Al0.4375Ga0.5625As/AlAs on GaAs(001) | HSE06 with spin–orbit coupling | conduction band lineup (second layer measured from the first layer) -0.279 eV | valence band lineup (first layer measured from the second layer) 0.335 eV | theoretical bandgap of the first layer 1.916 eV | theoretical bandgap of the second layer 1.971 eV
a-Be$_{0.7}$Ta$_{0.3}$O$_{1.45}$ deposited on 4H-SiC | r2SCAN with hybrid band edges (remark: a learned potential made the glass) | valence band lineup (semiconductor measured from the insulator) 2.676 eV
marcasite-type OsSb$_2$(010)/orthorhombic Sc$_2$S$_3$(001) interface | r2SCAN+rVV10 with HSE06 band edges | valence band lineup (film measured from the substrate) 0.71 eV | conduction band lineup (film measured from the substrate) -0.34 eV
tetragonal Nb$_5$Se$_4$(110) on a tetragonal BaAl$_2$Te$_4$(100) substrate | r2SCAN+rVV10 (remark: this method failed a lab check: work of separation) | ideal work of separation (W$_{sep}$) 0.43 J m-2